With DFT-r2SCAN, we obtain for a (100)-oriented surface of Zr3Cr2N5 (C2/m) (thickness t = 4.4 Å) (remark: doubtful: the cell isn't fully relaxed) a work function Φ of 4.01 eV.
Calculations on a (101)-oriented surface of BeAg2I4 (I-42m) (thickness t = 5.6 Å) with DFT (LDA) yield an E_vac − E_VBM of 6.10 eV.
With DFT-r2SCAN, we obtain for neutral tin on the magnesium site in MgSn2 (R32) (24-atom supercell, Sn-rich conditions) (remark: doubtful: it includes the strain energy of another functional's geometry) a formation energy of 0.60 eV.
With DFT-PBEsol, we obtain for a (11-20)-oriented surface of MnFe3Co3 (R3m) (thickness t = 4.9 Å) (remark: doubtful) a work function Φ of 4.29 eV.